Simulation summary

the (100) theta-aluminum oxide surface was studied in r2SCAN, where its surface formation energy equals 0.8 J m⁻². Experiment gives Al2O3 (phase not stated) a mean surface energy of 0.905 J/m² (polycrystal).

Within r2SCAN+rVV10, the (012) surface of Cs2TlSb3As4 (space group P212121) is found to have a surface formation energy of 0.2 J m⁻².

Within r2SCAN, the (110) distrontium germanide surface (space group Fm-3m) is found to have a surface formation energy of 0.6 J m⁻².

the (01-12) LaIn(BO3)2 surface (space group R-3) was studied in r2SCAN, where its surface formation energy equals 0.9 J m⁻².

Within r2SCAN+rVV10, the (130) Fe2RuTe3Se3 surface (space group Pmn21) (nonmagnetic calculation) is found to have a surface formation energy of 0.9 J m⁻².

the (100) Pt2GeP2S surface (space group Pm) was studied in r2SCAN, where its surface formation energy equals 1.4 J m⁻².

Within r2SCAN, the (11-28) Be3AlN3 surface (space group P63/mmc) is found to have a surface formation energy of 2.0 J m⁻².

Within r2SCAN, the (331) surface of In2Ge2O7 (space group Fd-3m) (remark: may be polar) is found to have a surface formation energy of 1.5 J m⁻².

Within r2SCAN, the (110) surface of Sc3InO6 (space group Pcca) is found to have a surface formation energy of 1.4 J m⁻².

Within r2SCAN, the (10-12) surface of Co4Cr2O9 (space group P-3c1) is found to have a surface formation energy of 1.9 J m⁻².

the (001) SrLaNb2O3N3 surface (space group Pmc21) was studied in r2SCAN, where its surface formation energy equals 1.4 J m⁻².

the (210) half-Heusler LiInSi surface was studied in r2SCAN+rVV10 (remark: perhaps lowered by a distortion), where its surface formation energy equals 0.7 J m⁻².

the (010) Cs2PtTe2 surface (space group Immm) was studied in r2SCAN+rVV10, where its surface formation energy equals 0.4 J m⁻².

the (31-1) Na2Mg3F8 surface (space group C2/m) was studied in r2SCAN+rVV10, where its surface formation energy equals 0.6 J m⁻².

Within r2SCAN, the (02-27) Ba3La4O9 surface (space group R3) is found to have a surface formation energy of 0.7 J m⁻².

the (11-21) indium tellurate surface (space group P321) was studied in r2SCAN (remark: may be polar), where its surface formation energy equals 1.3 J m⁻².

Within r2SCAN, the (0001) Y2ThSi12O4 surface (space group R-3m) is found to have a surface formation energy of 0.9 J m⁻².

the (001) cuprous aluminate surface (space group Pna21) was studied in r2SCAN (remark: may be polar), where its surface formation energy equals 1.3 J m⁻².

Within r2SCAN, the (11-20) cesium hexafluorotantalate surface (space group R-3) is found to have a surface formation energy of 0.1 J m⁻².

The (130) surface of Cr2AlGe3 (space group C2) was studied in r2SCAN, where its surface formation energy equals 0.9 J m⁻².

the (100) ordered CdGeAs1.5P0.5 surface (space group C2) was studied in r2SCAN+rVV10, where its surface formation energy equals 0.8 J m⁻².

Within r2SCAN, the (10-13) RbAuZn surface (space group P-3m1) is found to have a surface formation energy of 0.4 J m⁻².

The (01-13) surface of Ni2Cr2Ge2O9 (space group P-3c1) was studied in r2SCAN (remark: may be polar), where its surface formation energy equals 1.6 J m⁻².

Within r2SCAN, the (210) surface of AgInS2 (space group Fd-3m) is found to have a surface formation energy of 0.4 J m⁻².

Within r2SCAN, the (112) HfWRe2N6 surface (space group Cmcm) is found to have a surface formation energy of 2.4 J m⁻².

Within r2SCAN+rVV10, the (101) Ti5SnTe2 surface (space group I4/mcm) is found to have a surface formation energy of 1.2 J m⁻².

the (10-12) TiNbB4 surface (space group P6/mmm) was studied in PBEsol, where its surface formation energy equals 2.8 J m⁻².

the (112) Ba2SbO4 surface (space group I4/mmm) was studied in PBEsol, where its surface formation energy equals 0.4 J m⁻².

the (010) PdPtSe2 surface (space group Pmmm) was studied in r2SCAN, where its surface formation energy equals 0.6 J m⁻².

the (101) K2NiO3 surface (space group Cmcm) (nonmagnetic calculation) was studied in r2SCAN+U, where its surface formation energy equals 0.9 J m⁻².

the (0001) ScSiS3 surface (space group P-31m) was studied in r2SCAN+rVV10, where its surface formation energy equals 0.1 J m⁻².

Within r2SCAN, the (01-18) ordered MgHf0.5Ti0.5N2 surface (space group R-3m) is found to have a surface formation energy of 1.2 J m⁻².